Relaxed structures from a DFT study of the gas-phase ligand exchange TaF5 + In(CH3)3 → Ta(CH3)F4 + In(CH3)2F

They can include metastable forms and fragments. Learned potentials proposed many of the starting structures.

The products' complex (3 C, 5 F, 9 H, 1 In and 1 Ta atoms, singlet), relaxed in ωB97X-D3(BJ):
19
pbc="F F F"
Ta 0.138 -0.288 1.673
F 0.732 -2.004 1.167
F -0.866 -0.24 -0.092
F 1.563 0.386 0.31
F -0.278 1.542 1.855
F 1.127 -0.317 3.246
In 0.565 0.474 -1.645
C 0.037 2.509 -1.724
H -0.831 2.669 -2.378
H -0.216 2.824 -0.701
H 0.874 3.12 -2.092
C 1.158 -1.368 -2.471
H 2.155 -1.292 -2.93
H 0.444 -1.71 -3.234
H 1.193 -2.101 -1.652
C -1.708 -0.961 2.537
H -1.928 -0.338 3.421
H -2.557 -0.896 1.841
H -1.601 -2.008 2.869

An intermediate (3 C, 5 F, 9 H, 1 In and 1 Ta atoms, singlet), relaxed in ωB97X-D3(BJ):
19
pbc="F F F"
Ta -0.365 -0.364 -2.076
F -0.431 1.36 -1.059
F -0.831 0.709 -3.536
F 1.505 -0.151 -2.17
F -2.104 -0.719 -1.443
F -0.321 -1.939 -3.085
In 0.097 0.649 0.968
C 2.124 1.236 1.081
H 2.222 2.284 1.397
H 2.673 0.603 1.795
H 2.57 1.116 0.083
C -1.807 0.623 1.886
H -2.078 1.615 2.274
H -1.828 -0.096 2.719
H -2.544 0.315 1.13
C 0.21 -1.495 -0.089
H 0.194 -2.31 -0.842
H 1.233 -1.581 0.314
H -0.521 -1.855 0.654

The reactants' complex (3 C, 5 F, 9 H, 1 In and 1 Ta atoms, singlet), relaxed in ωB97X-D3(BJ):
19
pbc="F F F"
Ta -1.118 -0.021 -2.241
F 0.213 1.041 -1.436
F -1.612 0.381 -3.97
F 0.24 -1.116 -2.928
F -2.396 1.21 -1.634
F -2.038 -1.456 -1.532
In 0.521 0.064 0.975
C 2.058 1.32 1.781
H 1.643 2.16 2.357
H 2.73 0.744 2.435
H 2.667 1.731 0.96
C -1.569 0.499 1.307
H -1.821 1.535 1.032
H -1.744 0.397 2.391
H -2.274 -0.18 0.804
C 1.037 -1.81 0.03
H 1.81 -1.683 -0.742
H 1.464 -2.452 0.819
H 0.191 -2.363 -0.406
